Calculated properties

At the r2SCAN level, Cr2K3O8Rb (space group P-3m1, no. 164) shows a theoretical smallest direct band-gap energy Eg,dir of 3.43 eV.
At the r2SCAN level, CSY2 (space group P63/mmc, no. 194) shows an average QTAIM atomic volume of Y of 14.3 Å³, an average QTAIM atomic volume of C of 21.1 Å³ and an average QTAIM atomic volume of S of 27.1 Å³.
At the r2SCAN level, NbTi6Zn (space group P4/mmm, no. 123) shows a maximum local spin magnetic moment μ_spin within a sphere of 0.99 μB.
According to r2SCAN, FeMnTi (space group Imma, no. 74) has a C44 of 83.3 GPa, a C55 of 99.8 GPa and a C66 of 76.2 GPa.
According to r2SCAN+SOC, C2H6S2 (space group P21/c) has a spin splitting ΔEVB of 0.00 meV, a spin-splitting parameter α of the valence band of 0.00 eV Å, a spin splitting of the conduction band of 0.00 meV and a conduction-band spin-splitting constant α of 0.00 eV Å.
At the r2SCAN level, Ba2Mg12Ge7 (space group P-3) shows an average QTAIM atomic volume of Ba of 28.0 Å³, an average QTAIM atomic volume of Mg of 7.6 Å³ and an average QTAIM atomic volume of Ge of 46.7 Å³.
At the r2SCAN level, BeLi6O4 (space group P63mc, no. 186) shows a minimum Be–O interatomic distance of 1.63 Å and a minimum Li–O interatomic distance of 1.93 Å.
At the r2SCAN level, IrRuV2 (space group P21/m, no. 11) shows a V/N of 13.6 Å^3/atom.